L12 AuPd3 (space group No. 221) was studied in OFR2 (remark: doubtful), where its average v_F equals 2.547 10⁵ m/s.
the aluminum carbide AlC2 (space group No. 191) (constrained to the AlB2 lattice) was studied in DFT-HSE06, where its average v_F equals 9.200 10⁵ m/s.
V2WRh (space group P4/mmm) was studied in DFT-HSE06 (remark: doubtful), where its average v_F equals 2.667 10⁵ m/s.
TiRuNiAl intermetallic (space group No. 216) was studied in DFT-PBEsol, where its average v_F equals 3.280 10⁵ m/s.
the barium copper germanide BaCuGe2 (space group No. 166) (constrained to the BaPdGe2 lattice) was studied in MS2, where its average v_F equals 5.660 10⁵ m/s.
Within DFT-PBEsol, InSn intermetallic (space group No. 194) (remark: doubtful) is found to have an average v_F of 10.46 10⁵ m/s.
Within SG4, Sc2CuGa (space group P4/mmm) (remark: doubtful) is found to have an average v_F of 2.956 10⁵ m/s.
Within DFT-HSE06, Ti2Rh intermetallic (space group No. 139) (-3.6% (001) biaxial strain, out-of-plane dimension fixed) is found to have an average v_F of 6.189 10⁵ m/s, an E(ε) − E(0) of 59.42 meV/atom and a mean in-plane stress σ_∥ (positive = tensile) of -18.89 GPa.
ZrPdAuSn intermetallic (space group No. 216) (constrained to the ZrPdCuSn lattice) was studied in DFT-PBEsol (remark: doubtful), where its average v_F equals 6.573 10⁵ m/s.
Sr2Sc (space group I4/mmm) was studied in DFT-PBEsol, where its average v_F equals 1.325 10⁵ m/s, its Hill shear modulus equals 10.68 GPa, its Young's modulus (Voigt–Reuss–Hill average) equals 26.90 GPa, its elastic modulus C11 equals 32.81 GPa, its elastic modulus C12 equals 11.16 GPa and its elastic modulus C13 equals 15.91 GPa.
CaZn2Sn intermetallic (space group No. 225) was studied in DFT (LDA) (remark: doubtful), where its average v_F equals 6.576 10⁵ m/s.
Within DFT-PBEsol, WRu2Cu (space group P4/mmm) (on the lattice of WPt2Cu) (remark: doubtful) is found to have an average v_F of 3.524 10⁵ m/s.